DFT results

θ-Al2O3, Ga_Al-Vac_O associate, charge -1, spin 1/2, on the Al site with 4 O at a mean 1.77 Å and the O site with 3 Al at a mean 1.79 Å, about C1 symmetry, nucleus: Al with 3 O at 1.81 to 1.88 Å and 1 Ga at 2.42 Å, 2.99 Å from the atom with the most spin | r²SCAN on HSE06 geometries (remark: the isotropic part lacks core polarization) | ²⁷Al Fermi contact coupling A_iso: 21.1 MHz | axial part b of the aluminum-27 hyperfine interaction (A∥ = A_iso + 2b): 17.1 MHz
wurtzite AlN (P63mc), Hf on Al's site next to Hf on Al's site, charge -1, spin 1/2, about Cs symmetry, nucleus: Al with 4 N at 1.86 to 1.90 Å, 3.3 Å from the atom with the most spin, mean of 2 alike | PBEsol on HSE06 geometries (remark: the isotropic part lacks core polarization) | ²⁷Al Fermi contact coupling A_iso: 17.4 MHz | axial part b of the aluminum-27 hyperfine interaction (A∥ = A_iso + 2b): 1.32 MHz